Simulation summary

## monoclinic Ga₂AlAs₃ [Cm], Cm order with 50% unlike pairs
PET-OMat-S (machine-learned potential) results
formation energy: -0.38 eV per atom